Compound & System & Functional & Remark & Result \\
\hline
the gas-phase ligand exchange AlH(CH3)2 + Zn(C2H5)2 → AlH(C2H5)(CH3) + Zn(C2H5)(CH3) & - & CCSD(T)//ωB97X-D3(BJ) & not checked against measurements & molar reaction enthalpy Δ$_{r}$H at T = 298 K -0.6 kJ mol⁻¹ \\
the gas-phase reaction AlH3 + NH3 → AlH2(NH2) + H2 & - & PBE0-D3(BJ) & not checked against measurements & ΔH(298 K) of reaction -85.0 kJ mol⁻¹; ΔS(298 K, 1 bar) for the reaction -18 J/(mol K) \\
gas-phase reaction RuO2 → RuO + O & - & RPBE//PBE0-D3(BJ) & not checked against measurements; spin-orbit coupling is treated only roughly & enthalpy change for the reaction at 298 K 554.6 kJ mol⁻¹ \\
the gas-phase reaction AlBr → Al + Br & - & optB88-vdW//PBE0-D3(BJ) & not checked against measurements & enthalpy change for the reaction at 298 K 431.0 kJ mol⁻¹ \\
gas-phase reaction AlHCl2 → AlHCl + Cl & - & CCSD(T)//PBE0-D3(BJ) & not checked against measurements & enthalpy change for the reaction at 298 K 490.0 kJ mol⁻¹ \\
gas-phase reaction GeCl3(O2CH) → GeHCl3 + CO2 & - & ωB97M-V//PBE0-D3(BJ) & not checked against measurements & ΔH(298 K) of reaction -0.3 kJ mol⁻¹; reaction Gibbs free energy at 298 K and 1 bar -42 kJ mol⁻¹; reaction Gibbs free energy at 500 K and 1 bar -71 kJ mol⁻¹; reaction Gibbs free energy at 700 K and 1 bar -101 kJ mol⁻¹ \\
the gas-phase reaction Se(NEt2)2 → SeH(NEt2) + EtN=CHMe & - & PBE0-D3(BJ) & not checked against measurements & ΔH(298 K) of reaction 38.1 kJ mol⁻¹; ΔS(298 K, 1 bar) for the reaction 198 J/(mol K) \\
gas-phase ligand-exchange reaction Hf(CH$_{3}$O)$_{4}$ + Al(CH$_{3}$)$_{3}$ → Hf(CH$_{3}$O)$_{3}$(CH$_{3}$) + Al(CH$_{3}$O)(CH$_{3}$)$_{2}$ & - & CCSD(T)//ωB97X-D3(BJ) & not checked against measurements & molar reaction enthalpy Δ$_{r}$H at T = 298 K 23.3 kJ mol⁻¹ \\
gas-phase reaction CH3CCCCH → CH2CCCCH + H & - & ωB97M-V//PBE0-D3(BJ) & - & enthalpy change for the reaction at 298 K 367.3 kJ mol⁻¹ \\
gas-phase reaction Zn(iPr-amd)(C2H5) → Zn(CH3CH(CH3)NC(CH3)NH)(C2H5) + CH3CHCH2 & iPr-amd: N,N'-diisopropylacetamidinate & RPBE//PBE0-D3(BJ) & not checked against measurements & enthalpy change for the reaction at 298 K 33.3 kJ mol⁻¹ \\
the gas-phase reaction Al(N(CH3)2)2I → Al(N(CH3)2)2 + I & - & CCSD(T)//PBE0-D3(BJ) & not checked against measurements & enthalpy change for the reaction at 298 K 361.3 kJ mol⁻¹ \\
the gas-phase reaction TiCp2Me2 + HF → TiCpMe2F + CpH & - & PBE0-D3(BJ) & not checked against measurements & ΔH(298 K) of reaction -39.4 kJ mol⁻¹; ΔS(298 K, 1 bar) for the reaction 64 J/(mol K) \\